DFT results

Within LDA, tetragonal PSnSr (P4/nmm) (remark: doubtful: it includes the strain energy of another functional's geometry) is found to have a ΔH_f of -0.8 eV atom⁻¹.